Computed values

Ca2Pd2Cu (Immm) by r²SCAN -> plasma frequency anisotropy ω_p,mid/ω_p,max along the principal axes 0.98, planar-surface α_s 44 %, luminous transmittance in daylight (10 nm film) 40 %, plasmonic FOM (−Re ε/Im ε) at 633 nm 0.28, reflectance at 633 nm 50 %, reflectivity difference ΔR between polarisations at λ = 633 nm 30 points
MnCo5Ga2 (I4/mmm) by r²SCAN -> plasma frequency anisotropy ω_p,mid/ω_p,max along the principal axes 0.96, planar-surface α_s 39 %, luminous transmittance in daylight (10 nm film) 25 %, plasmonic FOM (−Re ε/Im ε) at 633 nm 0.13, reflectance at 633 nm 56 %, reflectivity difference ΔR between polarisations at λ = 633 nm 6 points